Ir₃Ru₂NiBa₃Sb₅As (P1, No. 1) by r²SCAN+rVV10 (remark: doubtful: it includes the strain energy of another functional's geometry) -> heat of formation -0.57 eV per atom
Ca2AlGa7 (C222) by optB88-vdW (remark: doubtful: it includes the strain energy of another functional's geometry) -> heat of formation -0.38 eV per atom
CoCuS₂ (P2₁/m, No. 11) by PBEsol -> heat of formation -0.37 eV per atom
MgSrGe (Pnma, No. 62) by SCAN (remark: doubtful: it includes the strain energy of another functional's geometry) -> heat of formation -0.60 eV per atom